When Ca<sub>2</sub>CuSi<sub>2</sub> in C2/m is calculated with DFT (r2SCAN), the states at the Fermi level is 0.31 per eV per atom.
We ran DFT (r2SCAN) on Nb<sub>8</sub>Ir in I4/mmm and found that its calculated band gap with spin-orbit coupling is 0.00 eV.
When Ca<sub>5</sub>Pd<sub>2</sub>Si in I4/mcm is calculated with DFT (r2SCAN), the site moments (Si) is 0.06 μB.
When Pd<sub>2</sub>Ag<sub>3</sub>Au in Cmmm is calculated with DFT (r2SCAN), the volume is 16.4 Å³ per atom.
We ran DFT (r2SCAN) on La2AgAl5 in Cmcm and found that its reflectance (450 nm) is 60 %, its reflectance (550 nm) is 60 %, its reflectance (633 nm) is 62 % and its reflectance (650 nm) is 62 %.
We ran DFT (r2SCAN) on TiIr<sub>2</sub>Be in Fm-3m and found that its wavelength (dip in reflectance) is 420 nm and its reflectance (dip in reflectance) is 45 %.
We ran r²SCAN shifted to the HSE06 gap on CaBiIn<sub>2</sub>O<sub>6</sub> in R3 and found that its calculated onset above band gap is 0.41 eV, its onset of direct absorption at 10 per μm is 1.28 eV, its direct absorption at 589 nm is 0.00 per μm and its efficiency of an ideal solar cell 0.5 μm thick by direct absorption is 12.0 %.
We ran DFT (r2SCAN) on NiIrSn<sub>4</sub> in P4/mmm and found that its electrons per atom (filled shells, Ni 3d) is 8.9, its band centre from the Fermi level (filled shells, Ni 3d) is -2.16 eV, its electrons per atom (filled shells, Ir 5d) is 8.2, its band centre from the Fermi level (filled shells, Ir 5d) is -3.04 eV, its electrons per atom (filled shells, Sn 5s) is 1.4 and its band centre from the Fermi level (filled shells, Sn 5s) is -7.89 eV.
When RbClF<sub>6</sub> in R-3 is calculated with DFT (r2SCAN), the energy above hull is 0.0 meV/atom, the cohesive energy is 2.19 eV/atom and the density is 3.20 g/cm³.
We ran DFT (r2SCAN) on Li3GdSb2 in P-3m1 and found that its mean electron mass is 0.35 electron masses.
When AgMn<sub>4</sub>Se<sub>8</sub> in F-43m is calculated with DFT (r2SCAN), the nearest neighbours (Mn–Se) is 2.51 Å and the nearest neighbours (Ag–Se) is 2.53 Å.
When Ba<sub>4</sub>Mg<sub>3</sub>Au<sub>2</sub> in C2/m is calculated with DFT (r2SCAN), the electrons per atom (filled shells, Ba 5p) is 6.0, the band centre from the Fermi level (filled shells, Ba 5p) is -14.42 eV, the electrons per atom (filled shells, Au 5d) is 9.8 and the band centre from the Fermi level (filled shells, Au 5d) is -4.71 eV.